DFT results

compound; case; method; formation energy [eV]
elemental ruthenium; Ru_i^0 center, vs. pure elements, 36 atoms/cell; SevenNet-l3i5 (machine-learned potential); 7.18